Sc₃In₂Al₃N₈ [No. 160], Zr on the Sc site (site 3 of 3), doped with 11.1% zirconium | DFT (r2SCAN) | lattice parameter along the a axis: 3.101 angstrom | length of lattice vector c: 60.91 angstrom | avg. dopant–NN distance (6 neighbors): 2.211 angstrom | per-atom volume change ΔV/V0: 0.372 %
Cd₂Hg₂STe₃ [No. 25] | DFT (r2SCAN) | lattice parameter along the a axis: 4.545 angstrom | b-axis length: 4.548 angstrom | length of lattice vector c: 12.67 angstrom
Ni₃Cu₇ [No. 12], (110) face, 10.2 Å thick | hybrid DFT (HSE06) (remark: doubtful: it includes the strain energy of another functional's geometry) | E_surf: 1.77 J m-2
Rb₃CrH₆ [No. 225], (110) face, 6.2 Å thick | hybrid DFT (HSE06) | slab thickness between the outermost nuclei: 4.727 angstrom | minimum interatomic distance: 1.721 angstrom
Ti₃SiO [No. 63], N on the O site, site fraction 1/6 | DFT (r2SCAN) | energy of substitution: 1.51 eV
MgPd2Sb [Fm-3m], (110) surface, 4.6 Å film | DFT (r2SCAN) | electron work function: 4.10 eV
Cu₂ZnSnS₄ [No. 82] | PBEsol0 | theoretical max. energy gap near EF: 2.107 eV | theoretical electronic gap between occupied and empty levels: 2.107 eV
Fe₃PdPtNi₂ [No. 2] | PBEsol+DMFT | largest long-lived d-shell local moment in the paramagnetic state: 2.453 μ_B | instantaneous d-shell moment (maximum over sites): 2.722 μ_B
ZnW2Cu12 [C2/m] | DFT (r2SCAN) | average volume per atom: 12.4 A^3/atom
MgSc₂CSb [No. 123], neutral antisite Mg on the Sc sublattice, 30-atom supercell, elemental reference states | DFT-PBEsol | formation energy: 0.96 eV
Sc₂TlInSe₄ [No. 10] | hybrid DFT (HSE06) | theoretical energy gap: 0.74 eV
Y₂Zn₄GaAl₃ [No. 115], Sn on the Ga site, site fraction 1/4 | MACE-MPA-0 (machine-learned potential) | energy of substitution: 0.49 eV
AcCuTeO₆ [No. 149], (11-20) face, 7.8 Å thick | DFT-PBEsol | net magnetization: 0.00 Bohr magnetons per atom
beta-ZnMoO₄, Ti on the Zn site, site fraction 1/4 | BEEF-vdW (remark: doubtful: it includes the strain energy of another functional's geometry) | energy of substitution: -2.83 eV
Ba₂CaBiO₆ [No. 148] | DFT (r2SCAN) | average volume per atom: 16.2 A^3/atom
IrGaGe₂ [No. 63] | OFR2 (remark: doubtful: it includes the strain energy of another functional's geometry) | heat of formation: -0.21 eV atom⁻¹
BaAu2GaSi [P4/nmm] | DFT-PBEsol (remark: without LO-TO splitting) | ω_max(Γ): 288 1/cm
zircon LuVO₄ | hybrid DFT (HSE06) | optical absorption threshold at 10 per micron: 5.401 eV | reflectivity at 589 nm: 11.61 % | optical constant n at 589 nm: 2.034 | optical extinction coefficient at a wavelength of 589 nm: 0.000 | optical constant n at 193 nm: 2.376 | optical extinction coefficient at a wavelength of 193 nm: 0.727
La2AsTe [Pmmn] | DFT (r2SCAN) | heat of formation: -1.89 eV atom⁻¹
YScPt [No. 189] | PET-OMAD-S (machine-learned potential) | stiffness matrix element C44: 33.48 GPa | Voigt-Reuss-Hill Poisson ratio ν_VRH: 0.355 | longitudinal wave velocity of the polycrystalline aggregate: 3.957 km/s | transverse wave speed cT in a polycrystalline solid: 1.876 km/s | elastic Debye temperature θD: 224.9 K
Sc₆Ge₂PS₃ [No. 12], neutral antisite S on the Ge sublattice, 36-atom supercell, elemental reference states | DFT-PBEsol (remark: doubtful) | formation energy: -2.56 eV
CsAlC₂O₆ [No. 148], neutral native Al interstitial, 40-atom supercell, elemental reference states | DFT (r2SCAN) | formation energy: 2.79 eV
In₃Al₄As₅Sb₂ [No. 8], neutral antisite Sb on the As sublattice (site 4 of 5), 42-atom supercell | hybrid DFT (HSE06) | theoretical max. energy gap near EF: 0.946 eV | theoretical electronic gap between occupied and empty levels: 0.946 eV
Fe₃Ni₂ [No. 53] | hybrid DFT (HSE06) (remark: doubtful: it includes the strain energy of another functional's geometry) | heat of formation: -0.05 eV atom⁻¹
Cd8S7Se [Pmm2], neutral S vacancy (site 2 of 5), 32-atom cell, from the pure elements | DFT (r2SCAN) | formation energy: 3.18 eV
MgZn₂S₃ [No. 119], As on the S site (next to 4 Zn), doped with 16.7% arsenic | DFT (LDA) | theoretical max. energy gap near EF: 1.599 eV | theoretical electronic gap between occupied and empty levels: 0.000 eV
Nb₃IrPt₂ [No. 123], (101) face, 5.5 Å thick | DFT-PBEsol | density of electronic states g(E) within roughly 0.2 eV on either side of the Fermi level: 1.133 states/eV per atom
RuNiAl₁₂ [No. 38], neutral Al vacancy (next to 10 Al and 1 Ru), 42-atom supercell | DFT (r2SCAN) | density of electronic states g(E) within roughly 0.4 eV on either side of the Fermi level: 0.347 states/eV per atom
W [Pm-3n], La substituting for W (14-fold site), 1 in 32 | DFT (r2SCAN) | density of electronic states g(E) within roughly 0.4 eV on either side of the Fermi level: 0.500 states/eV per atom
La₂AgAs [No. 63], (001) face, 8.8 Å thick | DFT-PBEsol | density of electronic states g(E) within roughly 0.2 eV on either side of the Fermi level: 0.696 states/eV per atom
Pb₂SnS₂Te [No. 164], (11-20) face, 4.3 Å thick | hybrid DFT (HSE06) | theoretical direct band gap: 2.189 eV
PbCdSn₂Te₄ [No. 12], (010) face, 4.4 Å thick | rev-vdW-DF2 | theoretical direct band gap: 1.023 eV